BaZr2O5 (space group C2/m) was studied in DFT-r2SCAN, where its magnetic moment equals 0.0 μB per atom.
Within DFT-r2SCAN, La6Pd2Ag (space group P-31m) is found to have a magnetic moment of 0.3 μB per atom.
ordered SbTe0.5S2.5 (space group Cmcm) was studied in r2SCAN+D4, where its magnetic moment equals 0.0 μB per atom.
Cu3PSe3S (space group Cm) was studied in DFT-r2SCAN, where its magnetic moment equals 0.0 μB per atom.